Computed values

Ni3Cu7(010) (#12), 5.3 Å film / HSE06 hybrid DFT (remark: doubtful: it includes the strain energy of another functional's geometry) / surface energy per unit area: 1.7 J/m²
Pa3P4 (I-43d), neutral H interstitial, 28-atom cell, Pa-rich / HSE06 hybrid DFT (remark: doubtful: it includes the strain energy of another functional's geometry) / ΔEf: 0.5 eV
BaScSi (#129) / r²SCAN-L (remark: doubtful: it includes the strain energy of another functional's geometry) / ΔEf: -0.5 eV per atom
TlSbTeO6 (#149), neutral O monovacancy, 27-atom cell / r2SCAN meta-GGA / mean outward relaxation of the nearest neighbours around the defect: 0.074 Å / largest displacement magnitude among host-lattice atoms: 0.438 Å